First-principles data

- YSi2 (10-10) [P6/mmm] contact on ZrO2 (111) [P21/c]: r2SCAN+rVV10 with HSE06 band edges (remark: this method failed a lab check: a barrier's change between two metals on one substrate) n-type SBH 1.16 eV, p-type SBH 4.04 eV
- film of PbI2 (0001) [P63mc] [4H polytype] on RbLuS2 (10-14) [R-3m], lattice match 2: r2SCAN+rVV10 work of separation W_sep 0.230 J m-2, shortest interfacial contact distance 3.55 angstrom, interface dipole (ID) 0.0559 eV
- Mg (0001) [P63/mmc] contact on K2Te (111) [Fm-3m]: r2SCAN+rVV10 with HSE06 band edges (remark: this method failed a lab check: a barrier's change between two metals on one substrate) n-type SBH 1.43 eV, p-type SBH 1.35 eV
- film of MgCl2 (0001) [P-3m1] on IrF3 (0001) [R-3c]: r2SCAN+rVV10 work of separation W_sep 0.208 J m-2, shortest interfacial contact distance 2.40 angstrom, interface dipole (ID) -2.12 eV